First-principles data

Calculations on NiAl2O4 (Imma) with r2SCAN+U yield a magnetic moment per atom of 0.0 μ_B/atom.

Calculations on the (11-20) facet of Li3Ir2In3 (R3m, #160) with r2SCAN+rVV10 yield a vacuum work function of 4.2 eV.

Calculations on Ni2AlGe3 (P-4m2, #115) with PBEsol yield a bulk elastic modulus of 126 GPa.

With ensemble Monte Carlo (on r2SCAN's valleys corrected by HSE06), we obtain for RuAsTe (P2_1/c, #14) a drift velocity of electrons in an electric field of 100 kV/cm of 0.60 10⁷ cm/s.

With G₀W₀@HSE06 (with r2SCAN's spin-orbit coupling added), we obtain for Hg3BeSe4 (I-42m, #121) (start: HSE06) a lowest direct HSE06+G0W0 bandgap with SOC of 0.96 eV and a difference between the lowest direct and fundamental band gaps (E_dir − E_g) from G₀W₀ on top of HSE06, including SOC of 0.00 eV.

Calculations on Sc2SbS (Pnma, #62) with r2SCAN+rVV10, with independent particles yield a thin-film extinction coefficient (k) at λ = 248 nm of 1.74 and a 248 nm refractive index (RI) of the film of 2.24.

Calculations on CuAlTeSe (Cc, #9) with DD-r2SCANH with spin-orbit coupling yield a computed VBM–CBM gap of 2.3 eV.

In experiments on Co2VGa (Fm-3m), the saturation moment per atom is 0.487 μB (at 4.2 or 5 K). With r2SCAN, we obtain for Heusler Co2VGa a site magnetic moment (max.) of 1.12 μB, a net magnetization of 0.50 T, an absolute value of the spin polarization at E_F of 100 % and an energy change from FM to the most stable non-FM ordering of 94 meV per magnetic atom.